Relaxed structures from a DFT study of the reaction O-H* + TiCp(NMe2)3 → O-Ti(C5H5)(NMe2)2* + HNMe2 (first ligand exchange) on α-cristobalite SiO2(101) with 4.9 single silanols per nm²

They can include metastable forms, forms that only their symmetry keeps from distorting, and reference structures, such as a clean host or a free molecule. Many lattices were held, and may come from another functional. Learned potentials proposed many of the starting structures, and made any amorphous part.

A slab (9 C, 32 H, 2 N, 64 O, 32 Si and 1 Ti atoms), relaxed in r2SCAN+rVV10 with the first 40 atoms held:
140
Lattice="12.8567 0 0 -2.0524 12.6918 0 0 0 27.5" pbc="T T F"
H 7.08 2.814 6
H 3.353 5.987 6
H -0.375 9.16 6
H 8.755 12.333 6
H 1.73 0.184 6.474
H 10.859 3.357 6.474
H 7.132 6.53 6.474
H 3.405 9.703 6.474
O 5.86 1.102 7.332
O 2.133 4.275 7.332
O 11.262 7.448 7.332
O 7.535 10.621 7.332
Si 6.589 2.542 7.355
Si 2.862 5.715 7.355
Si -0.866 8.888 7.355
Si 8.264 12.061 7.355
Si 2.254 0.295 7.843
O 9.267 0.518 7.773
Si 11.383 3.467 7.843
O 5.539 3.691 7.773
Si 7.656 6.64 7.843
O 1.812 6.864 7.773
Si 3.929 9.813 7.843
O 10.941 10.037 7.773
O 0 2.816 7.898
O 9.129 5.989 7.898
O 5.402 9.162 7.898
O 1.675 12.335 7.898
Si 5.232 0.017 8.345
O 2.383 1.84 8.29
Si 1.505 3.19 8.345
O 11.512 5.013 8.29
Si 10.634 6.363 8.345
O 7.785 8.186 8.29
Si 6.907 9.536 8.345
O 4.058 11.358 8.29
O 7.806 2.577 8.414
O 4.078 5.75 8.414
O 0.351 8.923 8.414
O 9.481 12.096 8.414
Si 9.107 1.721 8.849
O 10.408 2.678 8.864
Si 5.378 4.89 8.852
O 6.679 5.849 8.865
Si 1.651 8.065 8.854
O 2.954 9.019 8.867
Si 10.782 11.239 8.856
O -0.774 12.196 8.865
O 5.249 0.672 9.813
O 1.53 3.832 9.825
O 10.651 7.004 9.825
O 6.89 10.172 9.83
O 8.925 1.146 10.345
O 5.192 4.287 10.34
O 1.447 7.492 10.352
O 10.608 10.672 10.362
O 0.048 2.183 11.233
O 9.15 5.377 11.245
O 1.75 11.69 11.233
Si 4.576 0.426 11.251
Si 0.844 3.595 11.259
Si 9.964 6.778 11.262
O 5.444 8.549 11.305
Si 6.226 9.97 11.289
O 3.532 1.624 11.564
O -0.169 4.81 11.58
O 8.968 8.004 11.591
O 5.227 11.188 11.631
Si 9.384 1.382 11.879
Si 5.649 4.519 11.877
Si 1.918 7.698 11.89
Si 11.07 10.895 11.902
O 3.381 7.069 12.133
O 10.85 0.764 12.154
O 9.518 2.955 12.233
O 7.118 3.913 12.164
O 5.765 6.09 12.209
O -0.314 10.3 12.182
O 2.044 9.264 12.267
O -1.679 12.464 12.274
O 5.728 0.481 12.374
Si 12.395 1.148 12.378
O 1.991 3.601 12.403
Si 8.663 4.316 12.378
O 11.12 6.78 12.397
Si 4.924 7.459 12.393
O 7.419 9.99 12.388
Si 1.244 10.66 12.385
Si 3.32 2.733 12.726
Si -0.41 5.919 12.739
Si 8.733 9.122 12.741
O 8.322 0.632 12.825
O 4.584 3.74 12.82
O 0.854 6.923 12.837
O 10.009 10.114 12.845
Si 4.997 12.313 12.79
O -0.233 1.842 13.842
O 8.899 4.984 13.849
O 1.517 11.353 13.841
O 5.11 8.036 13.898
O 3.006 1.983 14.143
O -0.757 5.172 14.147
H 2.446 11.352 14.127
H 3.344 1.083 14.241
H 0.676 1.796 14.176
H 9.815 4.96 14.166
H 6.019 8.23 14.163
O 8.387 8.397 14.162
O 4.711 11.655 14.212
H -0.403 4.283 14.273
H 8.717 7.5 14.293
H 7.384 1.722 14.831
H 5.721 2.347 14.812
H 8.453 12.228 14.766
H 7.309 10.896 14.953
C 6.552 2.044 15.462
C 7.802 11.713 15.489
H 3.446 9.427 15.566
H 10.135 1.625 16.023
H 6.883 2.938 16.012
N 6.828 12.63 16.044
Ti 5.014 12.052 16.055
H 5.994 9.201 16.332
H 8.446 11.269 16.266
N 6.141 0.992 16.392
C 3.889 9.933 16.413
C 9.502 1.051 16.719
H 4.262 1.899 16.675
C 5.243 9.818 16.807
H 8.748 1.721 17.135
H 2.241 11.2 17.191
C 5.098 1.489 17.261
C 3.268 10.869 17.26
H 10.153 0.712 17.542
H 4.709 0.706 17.91
H 5.474 2.307 17.895
C 5.456 10.666 17.919
C 4.24 11.329 18.191
H 6.391 10.809 18.441
H 4.085 12.063 18.969

A slab (9 C, 32 H, 2 N, 64 O, 32 Si and 1 Ti atoms), relaxed in r2SCAN+rVV10 with the first 40 atoms held:
140
Lattice="12.8567 0 0 -2.0524 12.6918 0 0 0 27.5" pbc="T T F"
H 7.08 2.814 6
H 3.353 5.987 6
H -0.375 9.16 6
H 8.755 12.333 6
H 1.73 0.184 6.474
H 10.859 3.357 6.474
H 7.132 6.53 6.474
H 3.405 9.703 6.474
O 5.86 1.102 7.332
O 2.133 4.275 7.332
O 11.262 7.448 7.332
O 7.535 10.621 7.332
Si 6.589 2.542 7.355
Si 2.862 5.715 7.355
Si -0.866 8.888 7.355
Si 8.264 12.061 7.355
Si 2.254 0.295 7.843
O 9.267 0.518 7.773
Si 11.383 3.467 7.843
O 5.539 3.691 7.773
Si 7.656 6.64 7.843
O 1.812 6.864 7.773
Si 3.929 9.813 7.843
O 10.941 10.037 7.773
O 0 2.816 7.898
O 9.129 5.989 7.898
O 5.402 9.162 7.898
O 1.675 12.335 7.898
Si 5.232 0.017 8.345
O 2.383 1.84 8.29
Si 1.505 3.19 8.345
O 11.512 5.013 8.29
Si 10.634 6.363 8.345
O 7.785 8.186 8.29
Si 6.907 9.536 8.345
O 4.058 11.358 8.29
O 7.806 2.577 8.414
O 4.078 5.75 8.414
O 0.351 8.923 8.414
O 9.481 12.096 8.414
Si 10.777 11.238 8.847
Si 9.11 1.722 8.851
O 10.409 2.68 8.864
Si 5.376 4.89 8.859
O 6.681 5.845 8.866
Si 1.65 8.067 8.857
O 2.956 9.019 8.866
O -0.775 12.191 8.867
O 5.221 0.624 9.849
O 1.521 3.869 9.8
O 10.67 7.009 9.821
O 6.948 10.166 9.824
O 10.543 10.646 10.33
O 8.948 1.156 10.355
O 5.181 4.318 10.362
O 1.453 7.513 10.365
O 0.134 2.16 11.22
Si 0.872 3.604 11.243
O 9.185 5.353 11.212
O 5.463 8.516 11.237
Si 4.601 0.389 11.327
Si 9.982 6.763 11.253
Si 6.261 9.928 11.257
O 1.73 11.684 11.33
O -0.182 4.78 11.589
O 8.966 7.971 11.58
O 5.259 11.155 11.552
O 3.607 1.611 11.701
Si 9.427 1.387 11.887
Si 5.654 4.53 11.901
Si 1.914 7.713 11.907
Si 11.047 10.843 11.851
O 7.133 3.931 12.141
O 3.388 7.102 12.144
O -0.354 10.192 12.056
O 10.904 0.797 12.155
O -1.667 12.41 12.226
O 9.526 2.956 12.261
O 2.058 3.673 12.329
O 5.765 6.1 12.266
O 2.015 9.264 12.343
O 5.789 0.377 12.428
Si 12.465 1.129 12.362
Si 8.677 4.323 12.364
O 11.13 6.769 12.395
Si 4.935 7.48 12.375
O 7.412 9.939 12.393
Si 1.158 10.641 12.44
Si -0.404 5.901 12.739
Si 8.733 9.078 12.743
Si 5.097 12.245 12.745
O 8.375 0.604 12.824
Si 3.327 2.777 12.793
O 0.864 6.899 12.841
O 9.999 10.084 12.832
O 4.627 3.746 12.88
O -0.101 1.796 13.823
O 8.905 5.035 13.818
O 5.141 8.168 13.84
O 1.285 11.288 13.899
H 0.845 1.874 14.056
H 6.058 8.267 14.136
O 2.801 2.195 14.207
H 9.814 4.992 14.153
O -0.75 5.172 14.158
H 8.679 7.405 14.231
O 8.413 8.331 14.154
H 4.625 10.636 14.229
O 5.059 11.495 14.18
H -0.389 4.287 14.294
H -1.782 11.651 14.559
H 3.218 1.514 14.807
H 2.108 8.935 15.005
H 5.529 0.023 15.105
H 5.385 1.78 15.313
H -0.833 9.265 15.344
C -1.311 11.435 15.504
Ti 1.105 11.549 15.742
C 5.227 0.804 15.798
H 3.644 8.756 15.855
C -0.81 10.18 15.924
C 2.599 9.072 15.972
N 3.828 0.64 16.2
N 2.519 10.453 16.405
H 0.755 0.73 16.47
C -1.046 12.372 16.515
H 5.897 0.753 16.668
H 2.126 8.387 16.697
H 3.715 2.65 16.822
C 3.491 1.642 17.197
C -0.263 10.339 17.222
H 2.436 1.61 17.463
H 4.226 10.428 17.632
C -0.392 11.698 17.581
C 3.152 10.657 17.688
H 0.202 9.564 17.816
H 3.042 11.693 18.015
H 4.083 1.497 18.114
H 2.717 10.004 18.465
H -0.038 12.145 18.5

A slab (9 C, 32 H, 2 N, 64 O, 32 Si and 1 Ti atoms), relaxed in r2SCAN+rVV10 with the first 40 atoms held:
140
Lattice="12.8567 0 0 -2.0524 12.6918 0 0 0 27.5" pbc="T T F"
H 7.08 2.814 6
H 3.353 5.987 6
H -0.375 9.16 6
H 8.755 12.333 6
H 1.73 0.184 6.474
H 10.859 3.357 6.474
H 7.132 6.53 6.474
H 3.405 9.703 6.474
O 5.86 1.102 7.332
O 2.133 4.275 7.332
O 11.262 7.448 7.332
O 7.535 10.621 7.332
Si 6.589 2.542 7.355
Si 2.862 5.715 7.355
Si -0.866 8.888 7.355
Si 8.264 12.061 7.355
Si 2.254 0.295 7.843
O 9.267 0.518 7.773
Si 11.383 3.467 7.843
O 5.539 3.691 7.773
Si 7.656 6.64 7.843
O 1.812 6.864 7.773
Si 3.929 9.813 7.843
O 10.941 10.037 7.773
O 0 2.816 7.898
O 9.129 5.989 7.898
O 5.402 9.162 7.898
O 1.675 12.335 7.898
Si 5.232 0.017 8.345
O 2.383 1.84 8.29
Si 1.505 3.19 8.345
O 11.512 5.013 8.29
Si 10.634 6.363 8.345
O 7.785 8.186 8.29
Si 6.907 9.536 8.345
O 4.058 11.358 8.29
O 7.806 2.577 8.414
O 4.078 5.75 8.414
O 0.351 8.923 8.414
O 9.481 12.096 8.414
Si 9.105 1.719 8.853
O 10.408 2.675 8.865
Si 5.378 4.894 8.858
O 6.683 5.846 8.866
Si 1.646 8.066 8.851
O 2.955 9.014 8.868
Si 10.783 11.24 8.852
O -0.773 12.197 8.865
O 5.264 0.659 9.82
O 1.54 3.826 9.826
O 10.641 6.987 9.832
O 6.936 10.155 9.834
O 8.914 1.139 10.348
O 1.389 7.504 10.343
O 5.178 4.351 10.37
O 10.612 10.669 10.354
O 0.057 2.155 11.21
O 1.793 11.63 11.214
Si 4.607 0.371 11.258
Si 0.858 3.563 11.258
O 9.204 5.322 11.281
Si 9.988 6.743 11.285
O 5.49 8.475 11.255
Si 6.28 9.894 11.282
O 3.559 1.556 11.594
O -0.154 4.771 11.597
O 8.977 7.952 11.633
O 5.245 11.088 11.615
Si 9.381 1.33 11.887
Si 5.635 4.523 11.917
Si 1.914 7.662 11.864
Si 11.089 10.886 11.887
O 3.383 7.015 11.983
O 10.862 0.732 12.128
O 7.11 3.912 12.145
O -0.296 10.272 12.145
O 9.479 2.893 12.288
O 2.064 9.217 12.296
O -1.648 12.453 12.267
O 5.763 0.393 12.382
Si 12.404 1.125 12.359
O 2.006 3.542 12.4
Si 8.657 4.279 12.403
O 5.728 6.072 12.379
O 11.165 6.759 12.394
Si 4.891 7.454 12.369
O 7.435 9.9 12.413
Si 1.259 10.618 12.371
Si 3.331 2.678 12.74
O 8.351 0.516 12.825
O 4.59 3.687 12.834
Si -0.384 5.883 12.754
O 0.893 6.874 12.844
Si 8.789 9.084 12.784
O 10.026 10.125 12.831
Si 5.022 12.202 12.779
O -0.242 1.831 13.821
O 5.004 8.13 13.842
O 1.505 11.334 13.823
O 8.833 4.938 13.882
H 4.876 9.086 13.921
H 2.429 11.338 14.123
H 3.298 1.01 14.227
H 0.662 1.785 14.167
O 3.016 1.932 14.159
H 9.741 5.041 14.199
O -0.722 5.142 14.164
O 4.722 11.469 14.171
H -0.436 4.225 14.256
H 8.277 7.549 14.319
O 8.685 8.419 14.256
H 5.727 2.207 14.733
H 8.329 11.923 14.727
H 7.381 1.561 14.77
H 7.224 10.606 15.126
C 6.55 1.901 15.392
C 7.728 11.484 15.539
H 3.115 9.39 15.604
H 10.082 1.432 15.832
H 6.889 2.797 15.933
Ti 4.959 11.903 16.039
N 6.774 12.451 16.048
N 6.117 0.866 16.332
H 5.676 8.945 16.254
H 8.419 11.136 16.322
C 3.652 9.863 16.416
C 9.474 0.925 16.599
H 4.248 1.795 16.617
C 5.006 9.63 16.758
H 8.739 1.633 16.983
C 5.093 1.405 17.202
C 3.142 10.842 17.286
H 2.141 11.249 17.258
H 10.155 0.652 17.421
H 5.49 2.248 17.789
H 4.717 0.656 17.895
C 5.328 10.454 17.863
C 4.181 11.215 18.181
H 6.289 10.513 18.353
H 4.116 11.957 18.964

A slab (9 C, 32 H, 2 N, 64 O, 32 Si and 1 Ti atoms), relaxed in r2SCAN+rVV10 with the first 40 atoms held:
140
Lattice="12.8567 0 0 -2.0524 12.6918 0 0 0 27.5" pbc="T T F"
H 7.08 2.814 6
H 3.353 5.987 6
H -0.375 9.16 6
H 8.755 12.333 6
H 1.73 0.184 6.474
H 10.859 3.357 6.474
H 7.132 6.53 6.474
H 3.405 9.703 6.474
O 5.86 1.102 7.332
O 2.133 4.275 7.332
O 11.262 7.448 7.332
O 7.535 10.621 7.332
Si 6.589 2.542 7.355
Si 2.862 5.715 7.355
Si -0.866 8.888 7.355
Si 8.264 12.061 7.355
Si 2.254 0.294 7.843
O 9.266 0.518 7.774
Si 11.383 3.467 7.843
O 5.539 3.691 7.774
Si 7.656 6.64 7.843
O 1.812 6.864 7.774
Si 3.929 9.813 7.843
O 10.942 10.037 7.774
O 0 2.816 7.898
O 9.129 5.989 7.898
O 5.402 9.162 7.898
O 1.675 12.335 7.898
Si 5.232 0.017 8.345
O 2.383 1.84 8.29
Si 1.505 3.19 8.345
O 11.512 5.013 8.29
Si 10.634 6.363 8.345
O 7.785 8.186 8.29
Si 6.907 9.536 8.345
O 4.058 11.358 8.29
O 7.806 2.577 8.414
O 4.078 5.75 8.414
O 0.351 8.923 8.414
O 9.48 12.096 8.414
Si 9.108 1.722 8.85
O 10.409 2.678 8.866
Si 5.376 4.891 8.862
O 6.681 5.846 8.866
Si 1.649 8.066 8.855
O 2.956 9.017 8.868
Si 10.778 11.238 8.85
O -0.773 12.191 8.868
O 1.544 3.88 9.795
O 10.664 7.006 9.824
O 6.961 10.163 9.825
O 5.218 0.611 9.854
O 10.553 10.662 10.342
O 8.928 1.157 10.352
O 5.181 4.335 10.372
O 1.436 7.501 10.357
O 0.134 2.153 11.151
Si 0.877 3.593 11.226
O 9.168 5.362 11.224
O 5.467 8.505 11.221
Si 4.606 0.383 11.336
Si 9.984 6.762 11.259
Si 6.267 9.917 11.253
O 1.755 11.668 11.374
O 5.264 11.146 11.542
O -0.185 4.762 11.57
O 8.986 7.984 11.597
O 3.606 1.598 11.702
Si 9.418 1.388 11.878
Si 5.639 4.53 11.917
Si 1.901 7.687 11.897
Si 11.055 10.872 11.867
O 10.901 0.8 12.119
O 3.383 7.083 12.112
O -0.351 10.212 12.078
O 7.12 3.935 12.159
O -1.66 12.442 12.23
Si 12.457 1.155 12.319
O 9.511 2.955 12.259
O 2.042 3.637 12.336
O 5.756 6.1 12.307
O 2.009 9.231 12.341
O 5.808 0.397 12.425
Si 8.666 4.325 12.372
O 11.137 6.75 12.396
Si 4.921 7.48 12.36
O 7.404 9.925 12.405
Si 1.172 10.616 12.47
Si -0.405 5.868 12.734
Si 5.099 12.24 12.731
O 8.387 0.587 12.825
Si 3.318 2.75 12.81
O 0.868 6.862 12.838
Si 8.745 9.093 12.754
O 9.99 10.125 12.841
O 4.607 3.739 12.882
O -0.146 1.906 13.749
O 8.906 5.026 13.83
O 5.096 8.22 13.812
O 1.305 11.222 13.944
H 0.79 1.976 14.02
O -0.746 5.115 14.14
H 4.881 10.494 14.078
O 5.003 11.451 14.147
O 2.808 2.15 14.216
H -0.46 4.194 14.212
H 9.819 4.984 14.153
H 8.718 7.426 14.246
H 5.989 8.205 14.184
O 8.454 8.353 14.178
H 1.378 0.015 14.78
H 3.179 1.424 14.822
H 10.722 11.712 14.785
H 2.797 8.843 15.003
H 5.55 0.35 15.21
C -1.37 12.166 15.426
H 5.143 1.97 15.803
Ti 1.17 11.276 15.81
C 2.524 9.336 15.927
C 5.067 0.895 16.023
H 0.185 0.209 16.075
N 3.668 0.497 16.15
H 10.499 9.897 16.225
H 4.132 10.865 16.161
N -0.676 11.151 16.205
H 0.612 8.345 16.478
C 3.236 10.394 16.54
C 1.375 9.078 16.704
H 5.636 0.709 16.948
C -1.627 10.333 16.921
H 3.07 2.304 17.061
C 3.038 1.221 17.247
H 1.994 0.923 17.359
H -1.138 9.52 17.454
H 10.665 10.934 17.65
C 2.532 10.782 17.703
C 1.384 9.973 17.806
H 3.552 1.037 18.204
H 2.81 11.583 18.374
H 0.631 10.047 18.577

A slab (9 C, 32 H, 2 N, 64 O, 32 Si and 1 Ti atoms), relaxed in r2SCAN+rVV10 with the first 40 atoms held:
140
Lattice="12.8567 0 0 -2.0524 12.6918 0 0 0 27.5" pbc="T T F"
H 7.08 2.814 6
H 3.353 5.987 6
H -0.375 9.16 6
H 8.755 12.333 6
H 1.73 0.184 6.474
H 10.859 3.357 6.474
H 7.132 6.53 6.474
H 3.405 9.703 6.474
O 5.86 1.102 7.332
O 2.133 4.275 7.332
O 11.262 7.448 7.332
O 7.535 10.621 7.332
Si 6.589 2.542 7.355
Si 2.862 5.715 7.355
Si -0.866 8.888 7.355
Si 8.264 12.061 7.355
Si 2.254 0.295 7.843
O 9.267 0.518 7.773
Si 11.383 3.467 7.843
O 5.539 3.691 7.773
Si 7.656 6.64 7.843
O 1.812 6.864 7.773
Si 3.929 9.813 7.843
O 10.941 10.037 7.773
O 0 2.816 7.898
O 9.129 5.989 7.898
O 5.402 9.162 7.898
O 1.675 12.335 7.898
Si 5.232 0.017 8.345
O 2.383 1.84 8.29
Si 1.505 3.19 8.345
O 11.512 5.013 8.29
Si 10.634 6.363 8.345
O 7.785 8.186 8.29
Si 6.907 9.536 8.345
O 4.058 11.358 8.29
O 7.806 2.577 8.414
O 4.078 5.75 8.414
O 0.351 8.923 8.414
O 9.481 12.096 8.414
Si 9.106 1.72 8.851
O 10.408 2.675 8.866
Si 5.377 4.894 8.859
O 6.683 5.846 8.867
Si 1.646 8.066 8.85
O 2.955 9.014 8.869
Si 10.783 11.24 8.852
O -0.773 12.197 8.866
O 5.266 0.654 9.823
O 1.54 3.826 9.826
O 10.641 6.989 9.832
O 6.933 10.155 9.835
O 8.914 1.139 10.346
O 1.386 7.502 10.341
O 5.177 4.35 10.371
O 10.611 10.671 10.355
O 0.058 2.149 11.206
O 1.788 11.624 11.214
Si 4.606 0.363 11.26
Si 0.857 3.559 11.257
O 9.199 5.32 11.269
Si 9.985 6.739 11.282
O 5.49 8.471 11.255
Si 6.277 9.891 11.283
O 3.559 1.55 11.594
O -0.159 4.762 11.597
O 8.972 7.945 11.635
O 5.242 11.083 11.622
Si 9.378 1.334 11.884
Si 5.631 4.519 11.92
Si 1.91 7.658 11.864
Si 11.086 10.883 11.89
O 3.379 7.012 11.982
O 10.858 0.734 12.128
O 7.107 3.91 12.147
O -0.3 10.272 12.153
O 9.479 2.896 12.284
O 2.059 9.213 12.296
O -1.656 12.45 12.274
O 5.756 0.379 12.389
Si 12.401 1.125 12.359
O 2.004 3.538 12.399
Si 8.654 4.281 12.397
O 5.722 6.067 12.383
O 11.158 6.751 12.395
Si 4.887 7.451 12.368
O 7.434 9.898 12.413
Si 1.258 10.614 12.375
Si 3.328 2.671 12.74
O 8.344 0.525 12.82
O 4.588 3.679 12.836
Si -0.388 5.877 12.753
O 0.888 6.87 12.841
Si 8.785 9.079 12.784
O 10.024 10.116 12.831
Si 5.024 12.199 12.786
O -0.244 1.837 13.817
O 5 8.13 13.839
O 1.511 11.33 13.825
O 8.836 4.948 13.872
H 4.885 9.088 13.915
H 2.436 11.329 14.124
H 3.272 0.993 14.217
H 0.661 1.796 14.159
O 3.005 1.921 14.156
H -0.446 4.215 14.245
O -0.724 5.136 14.163
H 9.747 5.058 14.18
O 4.746 11.477 14.188
H 8.266 7.546 14.319
O 8.673 8.417 14.257
H 8.391 12.094 14.56
H 7.266 1.567 14.743
H 5.57 2.093 14.828
H 7.395 10.726 15.065
C 6.462 1.861 15.422
C 7.863 11.65 15.417
H 10.035 1.632 15.584
H 3.352 9.327 15.741
H 6.78 2.789 15.919
N 6.875 12.573 15.942
Ti 5.1 11.919 16.041
H 5.981 9.004 16.148
H 8.613 11.379 16.177
N 6.182 0.82 16.412
C 9.523 1.11 16.409
C 3.937 9.818 16.507
C 5.328 9.649 16.721
H 4.261 1.575 16.84
H 8.767 1.774 16.827
H 10.28 0.916 17.186
C 5.194 1.297 17.354
C 3.462 10.761 17.435
H 2.445 11.119 17.505
C 5.708 10.477 17.803
H 5.555 2.201 17.867
H 4.963 0.548 18.108
H 6.706 10.581 18.203
C 4.56 11.179 18.234
H 4.531 11.911 19.029
